LDA gives scandium thiophosphate [P-1] a reciprocal of the direction-averaged inverse hole effective mass of 1.154 m0.

rVV10 gives C7H11NO5 [P-1] (-1% uniaxial strain along [010]) (remark: doubtful) a reciprocal of the direction-averaged inverse hole effective mass of 6.057 m0.

LAK predicts that hafnium germanate [Cmmm] has a reciprocal of the direction-averaged inverse hole effective mass of 1.718 m0 and a median energy of optical transitions of 10.24 eV.

r2SCAN+D3(BJ) predicts that silicon(IV) bromide [I-43m] (pressurized to 1 GPa) has a reciprocal of the direction-averaged inverse hole effective mass of 1.260 m0.